Simulation summary

MACE-MPA-0 (machine-learned potential) predicts that MgLaGa4 in F-43m (remark: doubtful: the cell is unstable against strain in DFT) has a second-order elastic constant C11 of 40.17 GPa, a second-order elastic constant C12 of 49.34 GPa and a second-order elastic constant C44 of -8.64 GPa.
PET-MAD-S 1.6 (machine-learned potential) gives SrMg2As2 in I4/mmm a second-order elastic constant C11 of 109.3 GPa, a second-order elastic constant C12 of 13.49 GPa, a second-order elastic constant C13 of 17.77 GPa, a second-order elastic constant C33 of 87.80 GPa, a second-order elastic constant C44 of -1.47 GPa and a maximum zone-centre vibrational frequency of the computational cell of 325.1 cm^-1.
DFT-r2SCAN gives silver indium diselenide in R-3m a second-order elastic constant C11 of 110.6 GPa, a second-order elastic constant C12 of 48.89 GPa, a second-order elastic constant C13 of 47.62 GPa, a second-order elastic constant C33 of 89.95 GPa and a second-order elastic constant C44 of -32.12 GPa.
EAM (force field) gives Fe2CoNi4W in P4/mmm (1 + 1 superlattice) a second-order elastic constant C11 of 179.1 GPa, a second-order elastic constant C12 of 214.0 GPa, a second-order elastic constant C13 of 160.2 GPa, a second-order elastic constant C33 of 197.4 GPa and a second-order elastic constant C44 of 108.5 GPa.